With r²SCAN+rVV10 with HSE06 band edges, we obtain for Li at an interstitial site in beta-tellurium(IV) oxide [Pbca, No. 61] (remark: further charges may be stable) an emission width at 300 K (hole capture at charge 0) of 0.77 eV. Calculations on a (111)-oriented surface of AuCu4Y [F-43m, No. 216] (Y termination above Cu) with r2SCAN yield a work function of 3.0 eV. With r2SCAN, we obtain for a (10-11)-oriented surface of ordered CuGa0.5Al0.5O2 [P-3m1, No. 164] (a half-occupied layer of Ga termination above O, from the bulk band edges) an electron affinity of 2.6 eV. With HSE06, we obtain for Sb on Ge's site next to a vacancy of O in rutile GeO2 [P42/mnm] a binding energy (positive if they attract) (Fermi level at the valence band's top) of -1.47 eV, a binding energy (positive if they attract) (Fermi level at mid-gap) of -0.16 eV, a binding energy (positive if they attract) (Fermi level at the conduction band's bottom) of 1.35 eV and a binding energy (positive if they attract) (between neutral defects) of 1.35 eV.